## Rb2Ca2H4ClF in I4/mmm
hybrid DFT (HSE06) results
calculated band-gap energy: 4.15 eV

## GaAsSiTe in P3m1, at the lattice parameters of GaAsSiSe
r²SCAN+D3(BJ) results
remark: doubtful: the gap is so narrow that the bands may be crossed or inverted
calculated band-gap energy: 0.12 eV

## FrCsPb2F6 in Fm-3m
hybrid DFT (HSE06) results
calculated band-gap energy: 3.85 eV

## Sc3In2YN6 in P-3m1
HISS results
calculated band-gap energy: 2.35 eV

## TaAu in P4/nmm, 4 + 4 superlattice
DFT (r2SCAN) results
calculated band-gap energy: 0.00 eV

## AgPb2Br5 in C2/c, under 2 GPa pressure
hybrid DFT (HSE06) results
calculated band-gap energy: 3.01 eV

## Zr4GaSnC2 in P-6m2
HSE03 results
calculated band-gap energy: 0.00 eV

## Ir2CuGa in Fm-3m, on the lattice of Ir2CuAl
hybrid DFT (HSE06) results
calculated band-gap energy: 0.00 eV